Simulation summary

With r²SCAN+rVV10, we obtain for a surface Ta atom (bonded to 5 N, and to O of the adsorbate; 0.4 Å below the adsorbate-free surface's top heavy atom) beside reacted SiMe3(OMe) (split into C3H9Si (on N) and CH3O (on Ta)) on bare cubic TaN(100), distorted (coverage 0.65 per nm²) (remark: the thin slab distorts; the surface is metastable, as it has a lower form; other products may be lower) a minimum Ta–N bond length of 2.21 Å, a maximum Ta–N bond length of 2.37 Å and a bond length between surface Ta and adsorbate O of 1.95 Å.